compound & symmetry & system & theory & remark & result \\
\hline
gas-phase dissociative electron attachment e⁻ + AlH2(iPr) → AlH(iPr)⁻ + H & - & - & PBE0-D3(BJ)//ωB97X-D3(BJ) & not checked against measurements & minimum energy thermochemically required for the reaction at 0 K 2.41 eV \\
gaseous Y(MeCp)2 & - & name: bis(methylcyclopentadienyl)yttrium & ωB97M-V//ωB97X-D3(BJ) & spin-contaminated & contribution of yttrium 5s atomic orbitals to the molecular orbital holding the excess electron in the relaxed anion 48 %; contribution of yttrium 4d atomic orbitals to the molecular orbital holding the excess electron in the relaxed anion 33 %; contribution of carbon 2p atomic orbitals to the molecular orbital holding the excess electron in the relaxed anion 5 %; excess-electron orbital weight outside the occupied free-atom shells (relaxed anion) 13 %; RMS orbital radius of the additional electron in the relaxed negative ion 2.6 Å \\
cubic nickel disilicide (NiSi$_2$) & Fm$\bar{3}$m & randomly distributed substitutional Ge on Si sites, 12.1 per 100 lattice sites, or 18% of the Si sites & LDA on PBEsol geometries & - & g(E$_F$), electronic density of states per atom at the Fermi level 0.32 states/(eV atom) \\
amorphous SiO2 with 4.1 OH per nm² & - & reaction O-H* + RuO4 → O-RuO3(OH)* at a full inhibitor layer of 2,2,6,6-tetramethyl-3,5-heptanedione (enol) (bound by Hthd + OH* → C11H19O2* + H2O; 1.4 per nm²), less one molecule per cell,, 1.45 nm² cell & optB88-vdW//r²SCAN+rVV10 & not checked against measurements; one patch of a glass that a learned potential made; the slab has a lower form & transition-state level, with the zero of energy at the separated reactants 0.62 eV; E$_{TS}$ − E$_{IS}$, with the adsorbed state as initial state (IS) 1.26 eV; ΔE‡ shift of the TS level by the inhibitor (inhibited − uninhibited, best site on each) 0.08 eV; reaction energy with the products still adsorbed, referenced to the separated reactants 0.45 eV \\
aqueous reaction Si(CH3)3(NHSi(NH2)3) + H3PO4 → Si(CH3)3(NH2) + Si(NH2)3(OP(O)(OH)2) & - & undissociated molecules at 1 mol/L in pure water, no explicit solvent & ωB97M-V/SMD//B3LYP-D4 & checked against only a few measurements & ΔG of reaction (25 °C) -76.6 kJ/mol; ΔE$_{rxn}$ (electronic) -83.3 kJ/mol \\
monoclinic IGZO (InGaZnO$_4$) & P2/m & Zn monovacancy, with its cations ordered, net spin 0 μB at charge 0 and 1 μB at charge -1, in a metastable form at charge 0 & DD-r²SCAN & one charge is never the lowest (negative U); may be a broken-symmetry spin state; such values missed their lab check & luminescence band width at 0 K for capture of an electron by the defect with charge 0 0.46 eV \\
amorphous In-Ga-Zn oxide (In:Ga:Zn = 3:1:2) & - & In atom (neighbours O at 2.07, 2.10, 2.14 and 2.22 Å; nearest metal Zn at 3.23 Å; 2.11 Å from the defect) at an O vacancy (charge +1; the missing O was bonded to 2 In and 1 Ga; nearest metals Ga at 1.7 Å, In at 2.1 Å, In at 2.4 Å, Ga at 3.4 Å and Zn at 3.5 Å) & DFT-r2SCAN & not checked against measurements; a learned potential made the glass; this method's Ga and In couplings were 30 to 70% too small in two measured radicals; the isotropic part lacks core polarization; this form is never the stable one in HSE06 & isotropic hyperfine parameter a for In-115 867 MHz; smallest-magnitude principal value of the ¹¹⁵In hyperfine tensor 842 MHz; principal value of A(¹¹⁵In) with the second-largest magnitude 843 MHz; largest-magnitude eigenvalue of the In-115 hyperfine matrix 916 MHz \\
parallel bilayer of HfSe2 sliding from AbC AbC to AbC BcA stacking & - & sites lettered from the bottom, anions in capitals & optB86b-vdW & not checked against measurements; sensitive to the choice of valence shells & interlayer binding energy (in AbC AbC stacking) 22.64 meV/Å²; sliding barrier (out of AbC AbC stacking) 34.54 meV per unit cell; sliding barrier per area (out of AbC AbC stacking) 2.869 meV/Å²; sliding barrier (out of AbC BcA stacking) 2.97 meV per unit cell; peak interlayer shear stress (out of AbC AbC stacking) 522 MPa \\
the reaction BHF* → BH* + F* on W(110) & - & - & RPBE//rev-vdW-DF2 & not checked against measurements & reaction energy at infinite separation of the adsorbed species 0.26 eV \\
alpha-gallium nitride & - & substitutional B on the Ga site adjacent to substitutional B on the Ga site, charge +1, spin 1/2, about C1 symmetry, nucleus: N with 1 B at 1.64 Å and 3 Ga at 1.99 to 2.01 Å, 2.49 Å from the atom with the most spin & DFT-HSE06 & - & p contribution to the site's PAW-sphere spin magnetisation 0.055 electrons \\
elementary step *NO → *N + *O on the Si-terminated tetragonal WSi$_2$(112) surface & - & - & harmonic transition-state theory on optB88-vdW//rev-vdW-DF2 & the same calculation in rev-vdW-DF2 missed its lab check on barriers; the surface itself rearranges & log10 of the forward rate coefficient in s⁻¹ at 200 °C 11.8; log10 of the forward rate coefficient in s⁻¹ at 300 °C 12.1; log10 of the forward rate coefficient in s⁻¹ at 400 °C 12.3; lg(k$_{rev}$/s⁻¹) at 300 °C, site-normalised, unit coverages -11.5 \\
hexagonal aluminum nitride (AlN) & P6$_3$mc & slip by 1/3[1$\bar{1}$00] on the (0001) plane, in the glide set, under 3% compressive strain along the plane's normal, counting the work against that constant stress & DFT-r2SCAN & not checked against measurements & unstable stacking energy, atoms relaxed only perpendicular to the fault plane 2785 mJ/m²; fractional slip displacement at the energy maximum, relaxed only along the plane normal 0.5; peak restoring shear stress from the GSFE curve, normal-only relaxation 48.19 GPa; γ-surface energy at the full slip vector, atoms relaxed only perpendicular to the slip plane 310 mJ/m² \\
fourth transition state in the aqueous cleavage of the Si-N bond of Si(NH2)F2-N(SiH3)2 (a cluster model of silicon nitride) by water & - & 3 further explicit waters, in pure water, associative path; at this point: 3 H transfers & B3LYP-D4/C-PCM & - & d(Si–N) for the bond to the leaving group 1.900 Å; imag. freq. (abs. value) 602 1/cm \\
F-covered bixbyite In$_2$O$_3$(111) with 3.4 F atoms per nm² & - & reaction InH3* → In vacancy + InH3(g) at a top In atom (originally bonded to 3 O and 3 F), 1.78 nm² cell & RPBE//r²SCAN+rVV10 & not checked against measurements; a state may be metastable & etch product desorption energy 1.24 eV \\
tausonite (strontium titanate) & - & interstitial Co atom & DFT-HSE06 & a lower state may be missing; a further charge may be stable; this method missed its lab check & q$_{min}$ (lowest stable charge state) 0.00 e \\
amorphous In-Zn oxide (In:Zn = 1:1) & - & O atom (bonded to 2 In and 2 Zn at 1.95 to 2.22 Å), defect-free, quenched sample 1 & HSE06 on r²SCAN geometries & such values missed their lab check; a learned potential made the glass & NQCC C_Q for ¹⁷O 2.96 MHz \\
breakdown of CHNH already adsorbed on N/Ti-terminated TiN(100) into CH* and NH* & - & - & harmonic transition-state theory on r²SCAN+rVV10//rev-vdW-DF2 & the same calculation in rev-vdW-DF2 missed its lab check on barriers & log10 of the forward rate coefficient in s⁻¹ at 200 °C -5.4; log10 of the forward rate coefficient in s⁻¹ at 300 °C -2.2; log10 of the forward rate coefficient in s⁻¹ at 400 °C 0.1; lg(k$_{rev}$/s⁻¹) at 300 °C, site-normalised, unit coverages 6.2 \\
clean ruthenium (0001) versus OH-terminated amorphous SiO$_2$ (4.1 OH/nm²) & - & initial uptake of (ethylcyclopentadienyl)(pyrrolyl)ruthenium after the inhibitor bis(dimethylamino)dimethylsilane (100 Pa; a layer with a one-molecule gap in each cell wherever it stays), precursor at 10 Pa & transition-state theory on optB88-vdW//r²SCAN+rVV10 (no better than guessing on published processes) & r2SCAN+rVV10 missed its lab check on sticking probabilities; first steps on ideal surfaces, not a film's selectivity; one patch of a glass that a learned potential made; the limits are for a further step that takes 1 s or no time; the slab has a lower form; this approach missed its lab check on selectivity; uptake on Ru(0001) is rough; uptake on SiO2 is rough & lower bound on log10(r$_{uptake}$ on Ru(0001) / r$_{uptake}$ on SiO$_2$) at 150 °C 0.0; lower bound on log10(r$_{uptake}$ on Ru(0001) / r$_{uptake}$ on SiO$_2$) at 250 °C 5.1; orders of magnitude by which uptake on Ru(0001) is faster than on SiO$_2$ at 150 °C, upper limit 10.3; orders of magnitude by which uptake on Ru(0001) is faster than on SiO$_2$ at 250 °C, upper limit 8.4 \\
zinc-blende InP & F-43m & As on In's site, charge +2, no free-carrier scattering, 1e20 defects/cm³ & PBEsol (partly with r²SCAN force constants) + T-matrix and Boltzmann transport & the same calculation in r2SCAN missed its lab check on dopants that give free carriers; the defect's scattering is probably a little low & loss of lattice thermal conductivity (LTC) at 300 K 46 %; increase in thermal resistivity at 300 K 17 m K/kW \\
a-Ga$_2$O$_3$ & - & O atom (neighbours Ga at 1.82 Å (which has 4 O), Ga at 1.92 Å (5 O), Ga at 1.98 Å (4 O); 2.71 Å from the defect) at an O vacancy holding one H (charge +1; as H on metal; the missing O was bonded to 3 Ga; nearest metals Ga at 1.8 Å, Ga at 2.0 Å, Ga at 2.9 Å, Ga at 3.0 Å and Ga at 3.4 Å) & r²SCAN ΔSCF & not checked against measurements; a learned potential made the glass; without the cell's charged background, about 0.2 eV higher per unit of positive charge & O 1s BE shift vs. mean O BE of the defect-free film 0.11 eV \\
product complex in the Ni(CH$_2$CHCH$_2$)(SiH$_3$) + CH$_3$CHCH$_2$ silylation channel of the gas-phase Ni(CH$_2$CHCH$_2$)$_2$ + SiH$_4$ reaction & - & singlet & ωB97M-V//ωB97X-D3(BJ) & not checked against measurements & relative enthalpy at 298 K (vs. separated reactants) -55.8 kJ/mol \\
bare ruthenium(0001) & - & reaction [C5H14NSi]* + Hf(NEtMe)4 → NEtMe* + [C5H14NSi]Hf(NEtMe)3* (Hf(NEtMe)4 = tetrakis(ethylmethylamido)hafnium) at a full inhibitor layer of (dimethylamino)trimethylsilane (bound by SiMe3(NMe2) → SiC5H14N* + ½ H2; 1.9 per nm²), 1.57 nm² cell, gas at 10 Pa & transition-state theory on optB88-vdW//r²SCAN+rVV10 & not checked against measurements; from a constrained structure, not a true saddle; with estimated vibrations & decadic logarithm of the rate coefficient in s⁻¹ for reaction out of the adsorbed state at 250 °C -15.2 \\
Si(CH3)3(OCH(CH2N(CH3)2)(CH3)) adsorbed on Ni(111) & - & - & rev-vdW-DF2 & this method missed its lab check & adsorbate binding energy (negative = attractive) -1.45 eV; formation energy with respect to gaseous CH$_4$, NH$_3$, H$_2$O, SiH$_4$ and H$_2$ 2.96 eV \\
aqueous reaction SiF$_3$-CH$_3$ + H2O (Si–C cleavage, low-k organosilicate cluster model) & - & 2 further explicit waters, in pure water, associative path & ωB97M-V/C-PCM//B3LYP-D4 & this method missed its lab check & ΔG(separated reactants → product complex) at 25 °C -63.8 kJ/mol \\
neutral Rh atom interacting with a neutral In atom in vacuum & - & lowest electronic state found, relative to the separate atoms & scalar-relativistic r²SCAN & not checked against measurements & interaction potential at an internuclear distance of 0.8 Å 603.2 eV; interaction potential at an internuclear distance of 0.9 Å 374.2 eV; interaction potential at an internuclear distance of 1 Å 240.6 eV; interaction potential at an internuclear distance of 1.1 Å 156.5 eV; interaction potential at an internuclear distance of 1.2 Å 102.1 eV; interaction potential at an internuclear distance of 1.3 Å 66.03 eV \\
m-hafnium oxide & - & substitutional C on the O site adjacent to an interstitial H atom, on the O site with 3 Hf neighbours at a mean 2.08 Å, net spin 0 μB at charge +3 and 1 μB at charge +2, in a metastable form at charge +2 & DFT-HSE06 & it has rearranged away from the named sites; one charge is never the lowest (negative U); the host also self-traps holes; such values missed their lab check & PL band width W(0 K) for hole capture by the +2 state 0.52 eV \\
the reaction H2* + I* → HI* + H* on Mo(321) & - & - & r²SCAN+rVV10//rev-vdW-DF2 & not checked against measurements & reaction energy at infinite separation of the adsorbed species 1.52 eV \\
gaseous RuF2(OH)⁺ & - & triplet, cation of: difluoro(hydroxo)ruthenium & B2GP-PLYP-D3(BJ)//ωB97X-D3(BJ) & the singlet is spin-contaminated, so the true gap is probably about twice this & ΔE(triplet → singlet) excluding zero-point energy 0.35 eV \\
gaseous Mo(OSi(OH)3)2Br2 & - & - & ωB97X-D3(BJ) & - & dipole moment 4.65 D \\
the reaction SiH2Cl* → SiH2* + Cl* on Ru/Si-terminated CsCl-type RuSi(110) & - & - & harmonic transition-state theory on r²SCAN+rVV10//rev-vdW-DF2 & the same calculation in rev-vdW-DF2 missed its lab check on barriers & log10 of the forward rate coefficient in s⁻¹ at 200 °C 4.8; log10 of the forward rate coefficient in s⁻¹ at 300 °C 6.2; log10 of the forward rate coefficient in s⁻¹ at 400 °C 7.2; lg(k$_{rev}$/s⁻¹) at 300 °C, site-normalised, unit coverages 12.3 \\
gas-phase dissociative ionization e⁻ + Hacac → acac⁺ (rearranged) + H + 2 e⁻ & - & parent molecule: acetylacetone (enol), acac: the neutral radical of the acetylacetonato ligand & r²SCAN-D4//ωB97X-D3(BJ) & - & minimum energy thermochemically required for the reaction at 0 K 12.39 eV \\
amorphous In-Ga-Zn-O (In:Ga:Zn = 1:2:1) & - & O atom (bonded to 2 Ga and 1 Zn; 2.97 Å from the defect) at interstitial H (charge -1; as H on metal; nearest metals Zn at 1.6 Å, In at 2.2 Å, Ga at 2.2 Å, Ga at 3.3 Å and Zn at 3.6 Å) & HSE06 on r²SCAN geometries & such values missed their lab check; a learned potential made the glass; usually not the lowest form at this charge; includes a lasting rearrangement of the glass & NQCC C_Q for ¹⁷O 3.40 MHz \\